Calculated properties

According to r2SCAN, HoPtSn (P-62m) has a ρ(300 K) of 30.8 μΩ·cm. At the r2SCAN level, CaErTe₂ (R3̄m, No. 166) shows a ρ(300 K) of 31.8 μΩ·cm. According to r2SCAN, HoPtGe (Pnma) has a ρ(300 K) of 34.1 μΩ·cm. According to PBEsol, Hf2Zr2C3 (C2/c) has a ρ(300 K) of 19.9 μΩ·cm. According to r2SCAN, TiCu₃Al₂ (P6₃/mmc, No. 194) has a ρ(300 K) of 31.3 μΩ·cm. At the r2SCAN level, NiRh₂Zn₃ (P3̄m1, No. 164) shows a ρ(300 K) of 5.2 μΩ·cm. At the PBEsol level, BaPd₂As₂ (P4/mmm, No. 123) shows a ρ(300 K) of 39.1 μΩ·cm. At the r2SCAN level, Ho4GeSi3 (Pmm2) shows a ρ(300 K) of 25.0 μΩ·cm.